First-principles data

Compound & measured & Theory & Remark & Result \\
\hline
BN(110) (F$\bar{4}$3m) contacted by VNi$_3$(001) (I4/mmm) & - & r²SCAN+rVV10 with HSE06 band edges & this method failed a lab check: a barrier's change between two metals on one substrate & electron barrier 3.00 eV; hole barrier 2.80 eV \\
Ge/Ta$_{0.6}$Si$_{0.4}$O$_{2.3}$ interface & - & r²SCAN with hybrid band edges & a learned potential made the glass; this method failed its lab check & electron barrier 2.272 eV; hole barrier 3.49 eV \\
V$_3$Pt on AlGaN$_2$(10$\bar{1}$0) & - & r²SCAN with HSE06 band edges & this method failed its lab check & electron barrier 1.79 eV; hole barrier 2.39 eV \\
Re(0001)/Al$_2$SiO$_5$(101) & - & r²SCAN+rVV10 with HSE06 band edges & - & electron barrier 2.77 eV \\
RhSi on AlGaAs$_2$(110) & - & r²SCAN with HSE06 band edges & this method failed a lab check: a barrier's change between two contacts on one III–V crystal; this method failed a lab check: a barrier's change between two nitrides or other such compounds on Si or Ge & electron barrier 0.95 eV; hole barrier 0.79 eV \\
Pm-3m LaSn3(111) on R3m InSe(0001) & - & r²SCAN+rVV10 with HSE06 band edges & this method failed a lab check: a barrier's change between two metals on one substrate & electron barrier -0.34 eV; hole barrier 1.47 eV \\
W on Cd$_2$SeTe(110) & - & r²SCAN with HSE06 band edges & this method failed a lab check: a barrier's change between two contacts on one III–V crystal; this method failed a lab check: a barrier's change between two nitrides or other such compounds on Si or Ge & electron barrier -0.60 eV; hole barrier 1.70 eV \\
P63/mmc PtSn(10-10) on F-43m ZnS(100) & - & r²SCAN+rVV10 with HSE06 band edges & this method failed a lab check: a barrier's change between two metals on one substrate & electron barrier 1.68 eV; hole barrier 1.73 eV \\
Ru on SiGe(100) & - & r²SCAN with HSE06 band edges & - & electron barrier 0.66 eV; hole barrier 0.37 eV \\
GeO$_2$(100) (P4$_2$/mnm) contacted by Ru(0001) (P6$_3$/mmc) & - & r²SCAN+rVV10 with HSE06 band edges & this method failed a lab check: a barrier's change between two metals on one substrate & electron barrier 0.36 eV; hole barrier 3.39 eV \\
SiO$_2$(110) (I$\bar{4}$2d) contacted by V(110) (Im$\bar{3}$m) & - & r²SCAN+rVV10 with HSE06 band edges & this method failed a lab check: a barrier's change between two metals on one substrate & electron barrier 2.78 eV; hole barrier 5.05 eV \\
Si(100) (Fd$\bar{3}$m) contacted by Cr(100) (Im$\bar{3}$m) & Cr on Si: Schottky barrier for electrons = 0.61 eV (n-type Si), Schottky barrier for holes = 0.5 eV (300 K) & r²SCAN+rVV10 with HSE06 band edges & this method failed a lab check: a barrier's change between two metals on one substrate & electron barrier 0.62 eV; hole barrier 0.50 eV \\
Pd(111)/Na$_2$O(111) & - & r²SCAN+rVV10 with HSE06 band edges & - & electron barrier 2.54 eV \\
1L-ZrSe$_2$ contacted by TaS$_2$ & - & r²SCAN+rVV10 with HSE06 band edges & this method failed a lab check: a barrier's change between two contacts, against spectra & electron barrier 0.985 eV; hole barrier 0.057 eV \\
La$_2$Hf$_2$O$_7$(110) (Fd$\bar{3}$m) contacted by Bi$_3$Se$_4$(0001) (R$\bar{3}$m) & - & r²SCAN+rVV10 with HSE06 band edges & this method failed a lab check: a barrier's change between two metals on one substrate & electron barrier 3.89 eV; hole barrier 2.01 eV \\
P-3m1 Co2AlSi2(11-20) on Fm-3m ScN(100) & - & r²SCAN+rVV10 with HSE06 band edges & this method failed a lab check: a barrier's change between two metals on one substrate & electron barrier -0.16 eV; hole barrier 1.08 eV \\
YCuS$_2$(001) (Pnma) contacted by Mo(111) (Im$\bar{3}$m) & - & r²SCAN+rVV10 with HSE06 band edges & this method failed a lab check: a barrier's change between two metals on one substrate & electron barrier 0.97 eV; hole barrier 1.68 eV \\
MoRh$_3$ on 6H-SiC(000$\bar{1}$) & - & r²SCAN with HSE06 band edges & this method failed its lab check & electron barrier 2.03 eV; hole barrier 0.88 eV \\
K(110)/NaF(001) & - & r²SCAN+rVV10 with HSE06 band edges & - & electron barrier 1.64 eV \\
TiN(001)/4H-type SiC(11$\bar{2}$0) & - & r²SCAN+rVV10 with HSE06 band edges & - & electron barrier 1.58 eV \\
1L-ZrS$_3$ contacted by Ag(100) & - & r²SCAN+rVV10 with HSE06 band edges & the sheet didn't stay whole; this method failed a lab check: a barrier's change between two contacts, against spectra & electron barrier 0.651 eV; hole barrier 1.373 eV \\
LaRu$_2$ on Ge(100) & - & r²SCAN with HSE06 band edges & this method failed its lab check & electron barrier 0.47 eV; hole barrier 0.18 eV \\
MoTe$_2$(0001) (P6$_3$/mmc) contacted by MoO$_2$(010) (P2$_1$/c) & - & r²SCAN+rVV10 with HSE06 band edges & this method failed a lab check: a barrier's change between two metals on one substrate & electron barrier 0.99 eV; hole barrier 0.22 eV \\
1L-antimonene contacted by ZrN(100) & - & r²SCAN+rVV10 with HSE06 band edges & the sheet didn't stay whole; this method failed a lab check: a barrier's change between two contacts, against spectra & electron barrier 0.565 eV; hole barrier 0.904 eV \\